Relaxed structures from a DFT study of Mg on Si's site at the threading edge (a-type) dislocation in SiC (P63mc)

They can include metastable forms and reference structures, such as a clean host or a free molecule. Learned potentials proposed many of the starting structures, and made any amorphous part.

The defect in the dipole's cell (C240MgSi239, charge +1, net moment 1 μB), relaxed in r2SCAN:
480
Lattice="13.9724 -16.1839 0.0157 16.7774 16.1839 -0.0009 0 0 10.0766" pbc="T T T"
Si 19.746 -5.758 0.013
Si 3.003 -3.274 0.003
Si 18.028 -3.058 0.011
Si 24.557 -3.04 0.019
Si 21.298 -2.95 0.036
Si 16.011 -0.393 0.011
Si 26.502 -0.398 0.018
Si 4.056 2.114 0.009
Si 7.648 2.108 0.019
Si 9.012 4.919 0.001
Si 21.19 5.194 0.008
Si 4.808 -0.772 0.054
Si 7.101 -0.8 0.079
Si 19.152 -0.266 0.073
Si 23.345 -0.277 0.068
C 5.956 -3.479 1.849
C 14.856 -13.969 1.9
C 13.504 -11.275 1.898
C 16.632 -11.318 1.908
C 10.443 -11.239 1.889
C 9.005 -8.588 1.884
C 12.042 -8.601 1.893
C 15.116 -8.591 1.901
C 18.226 -8.581 1.906
C 21.331 -8.546 1.908
C 7.482 -6.014 1.877
C 10.501 -5.961 1.887
C 13.524 -5.904 1.896
C 16.608 -5.852 1.9
C 19.728 -5.774 1.913
C 22.891 -5.758 1.909
C 8.897 -3.367 1.884
C 3.025 -3.271 1.887
C 11.837 -3.222 1.895
C 14.87 -3.168 1.898
C 18.001 -3.071 1.906
C 21.294 -3.086 1.881
C 24.582 -3.058 1.91
C 4.704 -0.672 1.917
C 7.269 -0.741 1.921
C 1.87 -0.488 1.869
C 9.976 -0.527 1.876
C 12.935 -0.451 1.887
C 15.965 -0.398 1.898
C 26.547 -0.403 1.903
C 29.612 -0.44 1.896
C 19.002 -0.172 1.92
C 23.504 -0.198 1.905
C 4.118 2.095 1.898
C 7.513 2.063 1.904
C 10.781 2.219 1.894
C 13.886 2.296 1.886
C 25.522 2.341 1.884
C 28.53 2.254 1.892
C 16.871 2.384 1.871
C 22.638 2.544 1.854
C 19.738 2.584 1.851
C 5.824 4.814 1.893
C 8.981 4.888 1.901
C 12.107 4.977 1.893
C 15.163 5.033 1.884
C 24.214 5.048 1.877
C 18.156 5.108 1.875
C 21.185 5.141 1.881
C 22.725 7.648 1.879
C 10.47 7.675 1.893
C 13.563 7.702 1.888
C 16.61 7.717 1.883
C 19.649 7.691 1.88
C 21.199 10.21 1.875
C 18.175 10.328 1.883
C 12.047 10.397 1.889
C 15.135 10.379 1.886
C 16.818 13.031 1.887
C 13.757 13.066 1.889
Si 13.221 -14.857 2.527
Si 11.929 -12.158 2.525
Si 15.024 -12.184 2.524
Si 10.508 -9.486 2.525
Si 13.568 -9.494 2.526
Si 16.669 -9.5 2.526
Si 19.788 -9.509 2.525
Si 9.002 -6.861 2.525
Si 5.945 -6.825 2.524
Si 12.029 -6.838 2.526
Si 15.089 -6.789 2.526
Si 18.202 -6.734 2.525
Si 21.318 -6.682 2.525
Si 4.444 -4.264 2.52
Si 7.451 -4.31 2.521
Si 10.415 -4.218 2.525
Si 13.402 -4.122 2.525
Si 16.499 -4.043 2.525
Si 26.11 -3.989 2.532
Si 19.721 -3.898 2.52
Si 22.89 -3.896 2.516
Si 5.974 -1.807 2.534
Si 8.7 -1.646 2.535
Si 3.205 -1.525 2.54
Si 11.544 -1.449 2.525
Si 14.544 -1.384 2.515
Si 17.668 -1.273 2.502
Si 24.865 -1.267 2.528
Si 28.005 -1.344 2.53
Mg 21.279 -0.996 2.508
Si 5.734 0.987 2.471
Si 9.287 1.206 2.507
Si 2.384 1.263 2.506
Si 12.439 1.328 2.515
Si 15.48 1.385 2.51
Si 26.937 1.365 2.524
Si 18.42 1.505 2.49
Si 23.97 1.477 2.518
Si 4.216 3.916 2.502
Si 7.425 3.904 2.502
Si 10.597 4.027 2.512
Si 13.685 4.091 2.515
Si 25.67 4.089 2.522
Si 16.704 4.152 2.512
Si 19.68 4.297 2.524
Si 22.681 4.263 2.528
Si 8.929 6.729 2.515
Si 12.034 6.784 2.517
Si 15.099 6.811 2.518
Si 18.126 6.842 2.521
Si 24.242 6.773 2.523
Si 21.181 6.851 2.525
Si 19.66 9.411 2.523
Si 10.468 9.505 2.513
Si 13.578 9.493 2.517
Si 16.634 9.471 2.52
Si 15.247 12.149 2.519
Si 18.262 12.073 2.523
Si 17.075 14.798 2.518
Si 21.179 1.871 2.627
C 5.952 -1.872 4.333
C 13.27 -14.865 4.426
C 11.949 -12.167 4.421
C 15.041 -12.189 4.424
C 10.51 -9.497 4.416
C 13.573 -9.501 4.422
C 16.675 -9.499 4.429
C 19.791 -9.521 4.435
C 9 -6.871 4.407
C 5.942 -6.833 4.404
C 12.023 -6.848 4.416
C 15.082 -6.796 4.426
C 18.203 -6.725 4.434
C 21.319 -6.683 4.436
C 4.441 -4.285 4.389
C 7.45 -4.329 4.393
C 10.405 -4.234 4.406
C 13.377 -4.135 4.419
C 16.475 -4.051 4.431
C 26.153 -4.006 4.435
C 22.959 -3.907 4.439
C 19.709 -3.843 4.444
C 8.726 -1.686 4.4
C 3.24 -1.533 4.405
C 11.504 -1.464 4.414
C 14.482 -1.405 4.412
C 28.067 -1.356 4.424
C 17.571 -1.321 4.399
C 24.981 -1.301 4.423
C 5.681 1.043 4.417
C 9.26 1.186 4.422
C 2.42 1.257 4.417
C 12.383 1.311 4.419
C 15.412 1.376 4.415
C 24.007 1.445 4.413
C 26.989 1.353 4.42
C 18.321 1.553 4.403
C 21.163 1.631 4.379
C 4.22 3.92 4.411
C 7.416 3.874 4.415
C 10.581 4.012 4.416
C 13.662 4.076 4.415
C 16.681 4.15 4.41
C 25.676 4.072 4.417
C 22.677 4.215 4.405
C 19.673 4.252 4.403
C 8.922 6.714 4.418
C 12.028 6.774 4.417
C 15.095 6.801 4.413
C 18.125 6.826 4.405
C 21.178 6.833 4.402
C 24.239 6.761 4.408
C 19.66 9.399 4.4
C 10.475 9.499 4.419
C 13.59 9.481 4.415
C 16.644 9.462 4.408
C 15.28 12.139 4.411
C 18.284 12.065 4.401
C 17.125 14.788 4.41
C 21.956 -1.22 4.562
Si 14.881 -13.97 5.049
Si 10.45 -11.256 5.046
Si 13.514 -11.282 5.045
Si 16.636 -11.317 5.042
Si 9.003 -8.603 5.046
Si 12.042 -8.614 5.045
Si 15.116 -8.598 5.045
Si 18.231 -8.577 5.046
Si 21.33 -8.546 5.047
Si 7.478 -6.036 5.045
Si 10.493 -5.98 5.046
Si 13.514 -5.919 5.045
Si 16.601 -5.86 5.047
Si 22.893 -5.752 5.049
Si 19.748 -5.744 5.046
Si 3.043 -3.289 5.039
Si 11.813 -3.243 5.045
Si 14.842 -3.185 5.045
Si 4.785 -0.696 5.007
Si 12.882 -0.466 5.047
Si 26.606 -0.415 5.045
Si 23.543 -0.3 5.043
Si 7.51 2.033 5.042
Si 4.112 2.113 5.027
Si 10.754 2.218 5.041
Si 28.559 2.243 5.048
Si 13.838 2.29 5.044
Si 19.744 2.515 5.048
Si 22.63 2.46 5.043
Si 5.821 4.81 5.032
Si 8.972 4.874 5.029
Si 12.093 4.971 5.036
Si 15.145 5.03 5.04
Si 24.212 5.025 5.047
Si 18.154 5.091 5.044
Si 21.184 5.109 5.037
Si 22.72 7.632 5.043
Si 10.466 7.672 5.034
Si 13.562 7.696 5.037
Si 16.612 7.708 5.039
Si 19.649 7.677 5.04
Si 21.194 10.193 5.043
Si 18.183 10.318 5.038
Si 12.061 10.39 5.037
Si 15.147 10.371 5.038
Si 16.847 13.02 5.037
Si 13.794 13.06 5.035
Si 5.949 -3.53 5.055
Si 8.885 -3.417 5.053
Si 17.986 -3.088 5.052
Si 24.637 -3.063 5.051
Si 21.389 -2.95 5.095
Si 7.244 -0.976 5.096
Si 1.916 -0.5 5.057
Si 9.945 -0.549 5.062
Si 29.659 -0.451 5.053
Si 15.849 -0.385 5.05
Si 18.622 -0.081 5.13
Si 25.542 2.303 5.051
Si 16.8 2.403 5.054
C 14.872 -13.967 6.942
C 13.508 -11.27 6.934
C 16.63 -11.309 6.936
C 10.447 -11.242 6.931
C 9.007 -8.576 6.924
C 12.041 -8.594 6.931
C 15.115 -8.588 6.938
C 18.231 -8.581 6.944
C 21.332 -8.549 6.946
C 7.483 -5.998 6.918
C 10.492 -5.943 6.926
C 13.517 -5.897 6.934
C 16.607 -5.852 6.943
C 19.741 -5.752 6.944
C 22.875 -5.733 6.947
C 5.949 -3.5 6.91
C 3.037 -3.281 6.905
C 8.865 -3.346 6.914
C 11.808 -3.216 6.926
C 14.852 -3.165 6.934
C 17.992 -3.076 6.947
C 24.59 -3.056 6.95
C 5.127 -0.784 6.876
C 6.763 -0.804 6.893
C 2.039 -0.509 6.936
C 9.796 -0.543 6.937
C 12.859 -0.463 6.931
C 15.899 -0.41 6.93
C 26.609 -0.414 6.935
C 29.685 -0.449 6.94
C 18.938 -0.314 6.902
C 23.571 -0.32 6.931
C 4.112 2.114 6.927
C 7.588 2.095 6.936
C 10.795 2.234 6.935
C 13.875 2.296 6.934
C 25.532 2.312 6.934
C 28.551 2.251 6.936
C 16.865 2.366 6.934
C 22.637 2.548 6.902
C 19.75 2.568 6.905
C 5.832 4.797 6.932
C 8.996 4.904 6.924
C 12.111 4.988 6.927
C 15.165 5.034 6.927
C 18.162 5.113 6.919
C 24.213 5.06 6.922
C 21.184 5.172 6.903
C 10.469 7.687 6.929
C 13.566 7.708 6.927
C 16.614 7.725 6.921
C 19.647 7.708 6.915
C 22.724 7.67 6.917
C 21.195 10.222 6.915
C 18.18 10.337 6.917
C 12.049 10.403 6.931
C 15.143 10.387 6.925
C 16.845 13.034 6.919
C 13.776 13.07 6.924
C 21.289 -2.882 6.988
Si 4.573 -2.495 7.544
Si 16.523 -13.108 7.57
Si 13.361 -13.047 7.568
Si 11.995 -10.366 7.566
Si 15.084 -10.389 7.566
Si 18.228 -10.431 7.567
Si 8.971 -10.311 7.566
Si 7.491 -7.714 7.564
Si 10.524 -7.702 7.565
Si 13.568 -7.69 7.565
Si 16.66 -7.673 7.567
Si 19.772 -7.617 7.567
Si 22.875 -7.584 7.57
Si 5.954 -5.186 7.565
Si 8.96 -5.095 7.567
Si 11.965 -5.004 7.563
Si 15.02 -4.967 7.565
Si 18.128 -4.895 7.568
Si 24.481 -4.856 7.571
Si 21.3 -4.793 7.576
Si 7.337 -2.543 7.565
Si 10.241 -2.327 7.561
Si 13.251 -2.256 7.561
Si 16.324 -2.206 7.566
Si 26.25 -2.185 7.571
Si 19.505 -2.09 7.575
Si 23.069 -2.069 7.589
Si 3.752 0.345 7.564
Si 8.083 0.346 7.58
Si 0.561 0.448 7.558
Si 11.226 0.459 7.566
Si 14.281 0.518 7.57
Si 25.175 0.549 7.577
Si 28.213 0.483 7.571
Si 17.273 0.609 7.588
Si 22.344 0.849 7.561
Si 20.125 0.886 7.56
Si 5.841 2.933 7.569
Si 9.128 3.101 7.558
Si 12.279 3.2 7.562
Si 27.083 3.179 7.569
Si 15.318 3.262 7.569
Si 24.14 3.328 7.562
Si 18.259 3.385 7.563
Si 21.202 3.478 7.552
Si 7.389 5.778 7.553
Si 10.522 5.869 7.555
Si 13.615 5.924 7.558
Si 16.644 5.974 7.56
Si 19.662 5.993 7.561
Si 22.719 5.956 7.563
Si 21.189 8.508 7.561
Si 12.018 8.605 7.556
Si 15.096 8.616 7.558
Si 18.141 8.593 7.558
Si 19.724 11.156 7.557
Si 13.629 11.291 7.556
Si 16.699 11.264 7.556
Si 18.418 13.902 7.554
Si 15.375 13.962 7.554
C 8.961 -10.303 9.447
C 7.494 -7.696 9.443
C 5.959 -5.152 9.436
C 4.52 -2.479 9.428
C 7.395 -2.504 9.432
C 3.568 0.371 9.432
C 8.28 0.382 9.436
C 11.334 0.479 9.448
C 20.405 0.885 9.443
C 22.044 0.866 9.446
C 15.365 3.273 9.45
C 24.108 3.335 9.432
C 18.299 3.387 9.429
C 21.204 3.531 9.417
C 16.657 5.979 9.445
C 19.665 6.012 9.439
C 22.723 5.977 9.439
C 21.194 8.523 9.442
C 15.096 8.623 9.45
C 18.139 8.602 9.445
C 19.713 11.166 9.447
C 16.685 11.275 9.45
C 18.373 13.915 9.446
C 15.331 13.971 9.449
C 14.441 -15.724 9.458
C 16.499 -13.102 9.473
C 13.329 -13.036 9.462
C 11.984 -10.355 9.457
C 15.076 -10.382 9.467
C 18.23 -10.436 9.473
C 10.526 -7.69 9.452
C 13.57 -7.676 9.461
C 16.664 -7.667 9.468
C 19.771 -7.613 9.472
C 22.876 -7.586 9.473
C 8.977 -5.075 9.45
C 11.98 -4.983 9.458
C 15.037 -4.95 9.463
C 18.141 -4.881 9.469
C 24.466 -4.852 9.471
C 21.302 -4.803 9.461
C 10.289 -2.299 9.452
C 13.299 -2.235 9.458
C 16.372 -2.184 9.465
C 26.202 -2.178 9.47
C 19.554 -2.064 9.488
C 23.007 -2.076 9.497
C 14.38 0.531 9.457
C 28.134 0.494 9.462
C 17.438 0.605 9.455
C 25.046 0.566 9.46
C 5.848 2.885 9.466
C 9.16 3.111 9.465
C 12.321 3.212 9.458
C 27.049 3.194 9.452
C 7.391 5.775 9.46
C 10.534 5.875 9.459
C 13.63 5.932 9.453
C 12.018 8.61 9.455
C 13.613 11.299 9.452
Si 14.821 -13.96 10.086
Si 13.49 -11.262 10.085
Si 16.615 -11.303 10.087
Si 10.429 -11.233 10.083
Si 9.002 -8.569 10.082
Si 12.039 -8.587 10.083
Si 15.114 -8.58 10.084
Si 18.232 -8.577 10.085
Si 21.333 -8.541 10.087
Si 7.484 -5.979 10.081
Si 10.503 -5.938 10.082
Si 13.531 -5.885 10.082
Si 16.62 -5.841 10.083
Si 22.875 -5.739 10.088
Si 5.95 -3.438 10.059
Si 8.899 -3.331 10.08
Si 11.846 -3.198 10.082
Si 14.89 -3.149 10.082
Si 1.91 -0.495 10.059
Si 9.931 -0.517 10.066
Si 12.948 -0.445 10.077
Si 29.599 -0.438 10.086
Si 10.85 2.249 10.078
Si 13.934 2.31 10.078
Si 25.478 2.323 10.083
Si 28.499 2.258 10.084
Si 16.934 2.377 10.072
Si 22.58 2.545 10.064
Si 19.824 2.566 10.06
Si 5.832 4.8 10.07
Si 12.132 5.001 10.076
Si 15.187 5.047 10.076
Si 18.186 5.119 10.074
Si 24.197 5.059 10.077
Si 10.475 7.694 10.074
Si 13.569 7.719 10.075
Si 16.617 7.731 10.077
Si 19.65 7.723 10.08
Si 22.729 7.681 10.08
Si 21.198 10.241 10.079
Si 18.168 10.342 10.078
Si 12.037 10.415 10.073
Si 15.129 10.396 10.075
Si 16.806 13.046 10.076
Si 13.737 13.083 10.075

The defect in the dipole's cell (C240MgSi239), relaxed in r2SCAN:
480
Lattice="13.9724 -16.1839 0.0157 16.7774 16.1839 -0.0009 0 0 10.0766" pbc="T T T"
Si 10.427 -11.224 0.011
Si 9.001 -8.559 0.014
Si 7.483 -5.968 0.011
Si 10.504 -5.93 0.009
Si 2.999 -3.27 0.009
Si 8.9 -3.324 0.012
Si 11.852 -3.195 0.008
Si 21.282 -2.932 0.02
Si 9.95 -0.522 0.006
Si 4.05 2.103 0.01
Si 7.659 2.095 0.022
Si 22.573 2.543 0.031
Si 19.832 2.559 0.027
Si 18.19 5.121 0.019
Si 24.195 5.072 0.022
Si 21.19 5.201 0.033
Si 16.618 7.732 0.007
Si 19.65 7.729 0.015
Si 22.728 7.692 0.016
Si 21.196 10.249 0.009
Si 18.164 10.347 0.006
Si 16.798 13.048 0.002
Si 4.798 -0.775 0.079
Si 7.106 -0.799 0.113
Si 19.134 -0.257 0.065
Si 23.351 -0.266 0.07
C 14.847 -13.968 1.898
C 13.5 -11.272 1.898
C 16.629 -11.324 1.905
C 10.44 -11.231 1.893
C 9.002 -8.58 1.891
C 12.041 -8.596 1.895
C 15.115 -8.594 1.899
C 18.225 -8.593 1.9
C 21.331 -8.56 1.902
C 7.481 -6.002 1.883
C 10.502 -5.953 1.89
C 13.527 -5.903 1.894
C 16.609 -5.86 1.895
C 19.728 -5.789 1.899
C 22.883 -5.764 1.901
C 5.95 -3.474 1.853
C 8.9 -3.354 1.888
C 3.011 -3.266 1.891
C 11.849 -3.22 1.896
C 14.881 -3.172 1.894
C 18.009 -3.089 1.896
C 21.285 -3.078 1.886
C 24.565 -3.065 1.902
C 4.666 -0.689 1.927
C 7.279 -0.749 1.942
C 1.829 -0.495 1.876
C 10.028 -0.541 1.885
C 12.969 -0.458 1.889
C 15.976 -0.405 1.891
C 26.537 -0.403 1.899
C 29.587 -0.442 1.897
C 18.962 -0.188 1.878
C 23.51 -0.213 1.895
C 4.113 2.088 1.895
C 7.522 2.057 1.903
C 10.794 2.214 1.892
C 13.899 2.293 1.884
C 25.524 2.346 1.883
C 28.524 2.259 1.891
C 16.878 2.381 1.872
C 19.769 2.55 1.899
C 22.616 2.515 1.907
C 5.824 4.803 1.89
C 8.986 4.88 1.898
C 12.114 4.973 1.891
C 15.171 5.032 1.887
C 18.169 5.103 1.892
C 21.186 5.142 1.904
C 24.204 5.051 1.895
C 10.469 7.67 1.89
C 13.563 7.701 1.888
C 16.612 7.717 1.889
C 19.648 7.696 1.891
C 22.722 7.658 1.891
C 21.193 10.219 1.882
C 18.168 10.332 1.888
C 12.04 10.396 1.885
C 15.128 10.38 1.886
C 16.803 13.033 1.888
C 13.741 13.066 1.886
Mg 21.287 -0.967 2.439
Si 13.211 -14.858 2.525
Si 11.925 -12.154 2.526
Si 15.018 -12.188 2.522
Si 10.505 -9.476 2.529
Si 13.564 -9.493 2.526
Si 16.664 -9.509 2.522
Si 19.786 -9.527 2.519
Si 5.943 -6.81 2.531
Si 9 -6.847 2.529
Si 12.028 -6.829 2.526
Si 15.087 -6.791 2.522
Si 18.194 -6.749 2.512
Si 21.313 -6.702 2.51
Si 7.45 -4.288 2.521
Si 4.44 -4.248 2.52
Si 10.417 -4.202 2.524
Si 13.407 -4.116 2.522
Si 16.5 -4.045 2.516
Si 26.098 -3.988 2.524
Si 19.705 -3.917 2.49
Si 22.876 -3.902 2.492
Si 5.966 -1.777 2.514
Si 8.718 -1.607 2.524
Si 3.181 -1.507 2.534
Si 11.57 -1.434 2.52
Si 14.562 -1.379 2.514
Si 17.673 -1.276 2.498
Si 24.852 -1.26 2.504
Si 27.99 -1.338 2.522
Si 5.737 0.955 2.467
Si 9.304 1.183 2.505
Si 2.372 1.251 2.504
Si 12.459 1.317 2.512
Si 15.497 1.375 2.512
Si 26.932 1.368 2.521
Si 18.424 1.496 2.495
Si 23.976 1.476 2.507
Si 4.213 3.902 2.498
Si 7.43 3.888 2.498
Si 10.607 4.015 2.508
Si 13.696 4.083 2.515
Si 16.714 4.145 2.518
Si 25.666 4.099 2.526
Si 22.671 4.246 2.548
Si 19.692 4.273 2.544
Si 8.932 6.714 2.509
Si 12.039 6.776 2.514
Si 15.103 6.807 2.52
Si 18.13 6.839 2.531
Si 24.237 6.782 2.534
Si 21.18 6.856 2.539
Si 19.658 9.42 2.529
Si 10.467 9.497 2.501
Si 13.575 9.491 2.515
Si 16.631 9.473 2.523
Si 18.255 12.081 2.524
Si 15.237 12.153 2.517
Si 17.054 14.807 2.515
Si 21.178 1.717 2.705
C 21.111 0.256 4.231
C 5.952 -1.862 4.33
C 13.256 -14.862 4.425
C 11.944 -12.16 4.422
C 15.034 -12.19 4.422
C 10.512 -9.482 4.42
C 13.572 -9.498 4.422
C 16.669 -9.509 4.425
C 19.789 -9.536 4.429
C 9.002 -6.856 4.412
C 5.941 -6.815 4.411
C 12.026 -6.84 4.417
C 15.083 -6.796 4.422
C 18.19 -6.752 4.423
C 21.313 -6.71 4.426
C 4.434 -4.273 4.393
C 7.451 -4.317 4.396
C 10.413 -4.227 4.407
C 13.386 -4.131 4.418
C 16.481 -4.049 4.423
C 26.118 -3.989 4.429
C 19.672 -3.914 4.426
C 22.914 -3.901 4.428
C 8.749 -1.685 4.404
C 3.223 -1.527 4.409
C 11.535 -1.46 4.415
C 14.529 -1.398 4.411
C 17.657 -1.287 4.397
C 24.884 -1.273 4.406
C 28.026 -1.348 4.419
C 5.667 1.048 4.414
C 9.276 1.181 4.421
C 2.407 1.257 4.415
C 12.407 1.307 4.417
C 15.447 1.366 4.413
C 26.972 1.366 4.42
C 24.006 1.531 4.415
C 18.385 1.554 4.408
C 4.215 3.915 4.409
C 7.419 3.863 4.412
C 10.591 4.005 4.413
C 13.675 4.071 4.414
C 16.695 4.143 4.416
C 25.679 4.102 4.422
C 19.682 4.296 4.424
C 22.678 4.269 4.426
C 8.925 6.701 4.413
C 12.03 6.77 4.414
C 15.095 6.802 4.415
C 18.121 6.841 4.416
C 24.241 6.787 4.419
C 21.177 6.861 4.416
C 19.654 9.413 4.407
C 10.47 9.494 4.411
C 13.578 9.487 4.414
C 16.634 9.47 4.412
C 15.259 12.147 4.41
C 18.271 12.074 4.404
C 17.099 14.793 4.411
C 21.181 1.735 4.526
Si 14.874 -13.973 5.046
Si 13.512 -11.28 5.044
Si 16.633 -11.327 5.038
Si 12.043 -8.603 5.047
Si 15.115 -8.598 5.042
Si 18.224 -8.602 5.041
Si 21.33 -8.577 5.042
Si 7.478 -6.018 5.049
Si 10.497 -5.967 5.047
Si 13.517 -5.911 5.043
Si 16.597 -5.858 5.042
Si 19.726 -5.821 5.042
Si 22.887 -5.797 5.044
Si 3.036 -3.279 5.038
Si 11.822 -3.235 5.043
Si 14.848 -3.174 5.039
Si 17.966 -3.056 5.043
Si 24.609 -3.037 5.05
Si 4.782 -0.704 5.003
Si 12.921 -0.471 5.043
Si 15.952 -0.406 5.03
Si 26.57 -0.397 5.04
Si 23.496 -0.155 4.995
Si 19.021 -0.115 4.961
Si 7.511 2.013 5.038
Si 4.11 2.103 5.021
Si 10.77 2.206 5.037
Si 13.869 2.277 5.04
Si 28.553 2.25 5.048
Si 16.85 2.376 5.05
Si 5.822 4.79 5.027
Si 8.978 4.855 5.025
Si 12.103 4.96 5.033
Si 15.158 5.022 5.041
Si 10.467 7.656 5.029
Si 13.561 7.695 5.036
Si 16.608 7.716 5.044
Si 21.19 10.208 5.047
Si 18.176 10.329 5.042
Si 12.052 10.398 5.032
Si 15.139 10.378 5.038
Si 16.834 13.027 5.037
Si 13.774 13.07 5.032
Si 10.453 -11.238 5.05
Si 9.006 -8.583 5.052
Si 5.947 -3.516 5.05
Si 8.892 -3.41 5.051
Si 21.292 -3.298 5.143
Si 7.259 -1.009 5.098
Si 9.968 -0.558 5.064
Si 1.902 -0.503 5.057
Si 29.638 -0.447 5.051
Si 25.55 2.345 5.058
Si 19.71 2.602 5.108
Si 22.668 2.571 5.105
Si 18.15 5.107 5.057
Si 21.183 5.148 5.061
Si 24.218 5.06 5.061
Si 19.644 7.695 5.051
Si 22.721 7.656 5.054
C 14.863 -13.967 6.94
C 13.506 -11.267 6.934
C 16.627 -11.315 6.934
C 10.446 -11.23 6.936
C 9.01 -8.562 6.931
C 12.043 -8.587 6.933
C 15.116 -8.589 6.935
C 18.229 -8.594 6.939
C 21.332 -8.564 6.94
C 7.484 -5.988 6.923
C 10.495 -5.936 6.928
C 13.521 -5.895 6.933
C 16.61 -5.855 6.937
C 19.737 -5.774 6.936
C 22.873 -5.748 6.938
C 5.948 -3.495 6.911
C 3.031 -3.276 6.908
C 8.868 -3.342 6.917
C 11.816 -3.214 6.927
C 14.86 -3.166 6.931
C 17.997 -3.077 6.935
C 24.573 -3.05 6.941
C 21.282 -2.848 6.927
C 5.126 -0.783 6.877
C 6.768 -0.806 6.892
C 2.026 -0.508 6.939
C 9.811 -0.545 6.941
C 12.882 -0.465 6.93
C 15.929 -0.417 6.915
C 26.583 -0.408 6.926
C 29.666 -0.447 6.938
C 18.975 -0.301 6.862
C 23.514 -0.305 6.883
C 4.108 2.109 6.924
C 7.593 2.087 6.935
C 10.809 2.228 6.932
C 13.891 2.291 6.929
C 25.528 2.332 6.939
C 28.543 2.257 6.935
C 16.884 2.363 6.933
C 5.833 4.786 6.928
C 9.002 4.894 6.92
C 12.118 4.983 6.925
C 15.172 5.033 6.929
C 18.161 5.123 6.936
C 24.218 5.08 6.94
C 21.186 5.19 6.927
C 10.47 7.679 6.924
C 13.565 7.709 6.927
C 16.61 7.732 6.928
C 19.644 7.719 6.926
C 22.725 7.684 6.928
C 21.191 10.23 6.92
C 18.173 10.344 6.921
C 12.04 10.405 6.926
C 15.135 10.392 6.925
C 16.834 13.038 6.921
C 13.761 13.075 6.922
C 19.745 2.601 6.954
C 22.653 2.587 6.95
Si 4.572 -2.491 7.549
Si 17.326 0.587 7.543
Si 7.392 5.758 7.55
Si 16.52 -13.116 7.568
Si 13.358 -13.045 7.567
Si 11.996 -10.358 7.568
Si 15.084 -10.392 7.564
Si 18.227 -10.447 7.564
Si 8.975 -10.294 7.577
Si 7.492 -7.701 7.572
Si 10.526 -7.69 7.569
Si 13.569 -7.685 7.565
Si 16.659 -7.678 7.562
Si 19.769 -7.643 7.565
Si 5.953 -5.177 7.569
Si 8.962 -5.086 7.571
Si 11.969 -4.997 7.564
Si 15.021 -4.963 7.561
Si 18.124 -4.893 7.559
Si 24.478 -4.856 7.565
Si 21.296 -4.842 7.574
Si 7.337 -2.541 7.572
Si 10.246 -2.325 7.565
Si 13.259 -2.254 7.56
Si 16.328 -2.197 7.558
Si 26.239 -2.178 7.567
Si 23.066 -2.051 7.561
Si 19.477 -2.045 7.552
Si 3.75 0.338 7.567
Si 8.092 0.335 7.586
Si 0.551 0.447 7.559
Si 11.245 0.451 7.567
Si 14.313 0.51 7.559
Si 28.2 0.49 7.568
Si 25.156 0.566 7.558
Si 20.117 0.903 7.577
Si 22.33 0.885 7.579
Si 5.843 2.917 7.567
Si 9.137 3.086 7.555
Si 12.294 3.189 7.557
Si 27.084 3.191 7.573
Si 15.335 3.252 7.564
Si 18.253 3.395 7.597
Si 24.15 3.357 7.6
Si 21.2 3.501 7.593
Si 10.528 5.855 7.551
Si 13.621 5.918 7.558
Si 16.644 5.979 7.569
Si 19.659 6.005 7.579
Si 22.721 5.974 7.581
Si 21.186 8.52 7.57
Si 8.903 8.576 7.552
Si 12.018 8.601 7.553
Si 15.094 8.619 7.56
Si 18.137 8.601 7.565
Si 19.72 11.164 7.562
Si 13.623 11.295 7.554
Si 16.694 11.269 7.558
Si 18.413 13.904 7.557
Si 15.366 13.966 7.553
C 5.957 -5.147 9.44
C 4.515 -2.478 9.431
C 7.394 -2.5 9.44
C 3.56 0.366 9.435
C 8.286 0.373 9.443
C 11.349 0.474 9.449
C 17.45 0.607 9.424
C 25.034 0.574 9.439
C 15.376 3.273 9.446
C 13.605 11.3 9.449
C 18.363 13.915 9.448
C 15.319 13.972 9.449
C 14.428 -15.724 9.458
C 16.492 -13.107 9.47
C 13.323 -13.034 9.461
C 15.075 -10.384 9.465
C 18.229 -10.446 9.469
C 8.96 -10.294 9.458
C 11.984 -10.35 9.459
C 7.493 -7.688 9.452
C 10.527 -7.684 9.457
C 13.572 -7.676 9.461
C 16.666 -7.673 9.463
C 19.771 -7.626 9.466
C 22.874 -7.593 9.468
C 8.978 -5.07 9.454
C 11.985 -4.982 9.459
C 15.041 -4.953 9.459
C 18.143 -4.888 9.458
C 24.459 -4.854 9.463
C 21.297 -4.799 9.453
C 10.296 -2.302 9.454
C 13.31 -2.238 9.457
C 16.383 -2.189 9.46
C 26.188 -2.176 9.466
C 19.558 -2.066 9.467
C 22.993 -2.07 9.472
C 14.399 0.527 9.45
C 28.121 0.498 9.458
C 20.409 0.887 9.456
C 22.044 0.87 9.46
C 5.848 2.877 9.464
C 9.169 3.104 9.462
C 12.333 3.207 9.454
C 27.046 3.203 9.454
C 24.104 3.346 9.466
C 18.308 3.391 9.462
C 21.206 3.536 9.454
C 7.394 5.763 9.456
C 10.538 5.869 9.456
C 13.635 5.931 9.452
C 16.661 5.982 9.454
C 19.666 6.018 9.456
C 22.722 5.986 9.457
C 21.192 8.53 9.451
C 12.016 8.608 9.452
C 15.093 8.625 9.452
C 18.136 8.606 9.452
C 19.707 11.169 9.451
C 16.678 11.277 9.452
Si 14.814 -13.963 10.085
Si 13.486 -11.262 10.085
Si 16.611 -11.312 10.085
Si 12.038 -8.581 10.085
Si 15.112 -8.583 10.082
Si 18.228 -8.591 10.079
Si 21.332 -8.559 10.081
Si 13.532 -5.883 10.081
Si 16.618 -5.845 10.077
Si 19.736 -5.771 10.076
Si 22.875 -5.746 10.078
Si 5.948 -3.432 10.068
Si 14.897 -3.147 10.08
Si 18.032 -3.059 10.077
Si 24.542 -3.038 10.083
Si 1.896 -0.497 10.069
Si 12.97 -0.446 10.08
Si 16.032 -0.388 10.081
Si 26.489 -0.39 10.088
Si 29.586 -0.436 10.087
Si 10.865 2.239 10.077
Si 13.95 2.304 10.074
Si 25.478 2.331 10.084
Si 28.493 2.263 10.083
Si 16.943 2.368 10.073
Si 5.833 4.782 10.067
Si 9.018 4.905 10.075
Si 12.14 4.993 10.074
Si 15.194 5.042 10.078
Si 10.478 7.684 10.07
Si 13.571 7.715 10.075
Si 12.035 10.412 10.068
Si 15.126 10.397 10.076
Si 13.727 13.085 10.072
